With optB88-vdW, we obtain for ZrV2N3 (R32, rhombohedral) (lattice parameters set to ZrNb2N3 values) a calculated band gap Eg of 0.00 eV.

With PBEsol, we obtain for rock-salt TiC (Fm-3m, cubic) (+1.5% uniaxial strain parallel to [001]) a c-axis resistivity–mean free path product of 23.20 10⁻¹⁶ Ω m², an energy relative to the unstrained structure of 3.205 meV atom⁻¹, a σ (uniaxial, tension positive) of 6.911 GPa and a mean Fermi speed of 5.590 10⁵ m/s.

With PBEsol, we obtain for Ta3Pd (Cmmm, orthorhombic) a B0 of 216 GPa.

With rVV10, we obtain for Au2RuBr6 (R-3, rhombohedral) (lattice parameters set to Ag2RuBr6 values) (remark: doubtful) a softest optical mode frequency at q = 0 (negative if unstable) of 20.17 cm-1.